Calculated properties

According to r2SCAN, KNiCrF6 (No. 74) has a total magnetic moment per atom of 0.11 μB/atom.
At the r2SCAN level, ZnMo6Se8 (No. 148) shows a volume of 20.7 Å^3/atom.
At the r2SCAN level, RbMgBe2F7 (No. 166) shows a volume of 14.7 Å^3/atom.
According to r2SCAN, SrAuGaGe2 (No. 107) has a formation energy of -0.47 eV/atom.
At the r2SCAN level, triclinic CeP5O14 (remark: the magnetic order is undecided) shows a maximum magnetic moment on an individual atom of 0.95 μB, a net magnetization of 0.04 T and a min(E_non-FM) − E_FM of -4 meV per magnetic atom.
At the r2SCAN+rVV10 level, 4H-Ge shows a modulus of rigidity (G) of 56 GPa and a Young's modulus (Y) of 133 GPa. Experiment gives Ge (Fd-3m) a Young's modulus of 133 GPa (polycrystal, 298 K). Experiment gives Ge (diamond, Fd-3m) a shear modulus of 56.6 GPa (isotropic polycrystal average).
At the PBE level, EuAuCl (No. 62) shows a maximum magnetic moment on an individual atom of 6.75 μB, a net magnetization of 1.04 T and a min(E_non-FM) − E_FM of 6 meV per magnetic atom.
At the HSE06 level, CsLuMnSe3 (No. 63) shows a theoretical bandgap of 3.06 eV.
At the r2SCAN+U fit to orders level, CsTiO2 (No. 82) (transition: Curie) shows a MFA Curie temperature from a fit to different magnetic orderings of 133 K, a paramagnetic Curie temperature θ_p by total-energy mapping of magnetic orders of 131 K, a magnon bandwidth from energy mapping of 135 meV and a spin-wave stiffness constant from a fit to the energies of magnetic configurations of 162 meV Å².
According to r2SCAN+rVV10, BaP4 (No. 119) has a formation energy of -0.60 eV/atom.
At the r2SCAN level, Li2ZnGeO4 (No. 7) shows a formation energy of -2.04 eV/atom.
According to r2SCAN+U, K2FeBr4 (No. 2) has a crystallographic density D_x of 3.15 g/cc and an energy relative to competing phases of 10 meV atom⁻¹.